Calculated properties

Ru3Ti2Sb2 (R3m) / MVS / mean electron mass 0.66 electron masses
K6OSeS (P3m1), 1 + 1 superlattice / mTASK / mean electron mass 0.58 electron masses
SnZrGe2O8 (Cmmm), 1 + 1 superlattice / mBJ / mean electron mass 0.41 electron masses
cubic perovskite AlYO3 / rSCAN / mean electron mass 0.47 electron masses